Calculated properties

We ran r2SCAN meta-GGA on Nb4B2SnSe (space group No. 38) and found that its lattice constant a is 12.87 Å, its b lattice parameter is 3.368 Å, its lattice parameter c is 5.847 Å, its density is 7.744 g/cm^3, its ⟨dNN⟩ is 2.407 Å and its average distance from Se to its 6 nearest neighbors is 2.687 Å.
We ran r2SCAN meta-GGA on La6SnBi (space group No. 123) and found that its lattice constant a is 5.054 Å and its lattice parameter c is 10.12 Å.
We ran r2SCAN+SOC on a neutral Ga interstitial in SrAuZn2Ga (space group No. 107) (25-atom cell) and found that its D(E) averaged from about 0.4 eV below to about 0.4 eV above EF is 0.351 states/eV per atom.
When a sheet of InSiTe3 is calculated with r2SCAN+rVV10, the E_vac − E_CBM is 4.4 eV.
We ran DFT (PBEsol) on a neutral Sm vacancy in SmBi2O4Br (space group P4/mmm) (32-atom cell, from the pure elements) and found that its formation energy is 11.0 eV.
We ran HSE06 hybrid DFT on substitutional Mn on the Pt site in NaPt3O4 (space group No. 223) (1 in 12) (remark: doubtful: it includes the strain energy of another functional's geometry) and found that its substitution energy E_sub is -2.7 eV.
When the MnFe3PtNi3 (110) surface (space group No. 99) (7.3 Å film) is calculated with DFT (PBEsol), the D(E) averaged from about 0.2 eV below to about 0.2 eV above EF is 0.997 states/eV per atom, the spin polarization near the Fermi level is -50.04 % and the maximum site-projected spin moment is 3.893 μB.
We ran WC on the C1b MnRhSb (110) surface (8.5 Å film) and found that its work function is 4.5 eV.
When neutral antisite Sn on the S sublattice (site 2 of 3) in Zr2SnS6 (space group No. 164) (36-atom cell) is calculated with mTASK, the calculated largest gap near EF is 0.367 eV and the calculated electronic gap between occupied and empty levels is 0.367 eV.
We ran HSE06 hybrid DFT on K3BAs2 (space group No. 15) and found that its lattice constant a is 9.717 Å, its b lattice parameter is 9.130 Å and its lattice parameter c is 9.138 Å.
When Ag substituting for Pb in Cs2PbCrCl6 (space group I4/m) (1 in 4) is calculated with HISS, the total spin magnetic moment of the cell is 15 μB and the maximum site-projected spin moment is 3.529 μB.
We ran HSE06 hybrid DFT on Ti3Co (space group Cmcm) and found that its D(E) averaged from about 0.4 eV below to about 0.4 eV above EF is 0.823 states/eV per atom.
When the (110) surface of Sn3GeSe4 (space group P2/c) (10.5 Å film) is calculated with HISS, the ionization potential is 4.5 eV.
We ran r2SCAN meta-GGA on substitutional Te on the I site in a sheet of AcFI2 (1 in 18) and found that its lattice constant a is 4.444 Å, its geometric thickness (center to center of the outermost atoms) is 4.676 Å, its doped-site bond distance d_avg, averaged over the 6 nearest neighbours is 3.497 Å and its areal strain based on area per atom is -0.362 %.
We ran HSE06 hybrid DFT on the Pt2Pd8Bi (100) surface (space group No. 12) (20.7 Å film) and found that its calculated energy band gap is 0.0 eV.
We ran PBEsol+DMFT on Mg3RhAg2 (space group No. 123) and found that its calculated energy band gap is 0.0 eV.